Formula, Case, Method, Remark, Result
"amorphous multicomponent oxide with In, Ga and Zn cations in a mole ratio of 3:1:1", "In atom (bonded to 6 O at 2.10 to 2.31 Å), defect-free, quenched sample 8", LAK on r²SCAN geometries, "such values missed their lab check, which had only other elements; a learned potential made the glass", C_Q (e²qQ/h) of ¹¹⁵In -239 MHz
amorphous In-Zn-O with In:Zn = 5:1, "In atom (bonded to 5 O and 1 H; to 6 O without the defect; 2.40 Å from the defect) at interstitial H (charge -1; as H on metal; nearest metals In at 1.8 Å, In at 2.3 Å, In at 2.4 Å, In at 3.6 Å and In at 3.7 Å)", r2SCAN meta-GGA, "such values missed their lab check, which had only other elements; a learned potential made the glass; usually not the lowest form at this charge; includes a lasting rearrangement of the glass", C_Q (e²qQ/h) of ¹¹⁵In -310 MHz; electric field gradient asymmetry parameter 0.31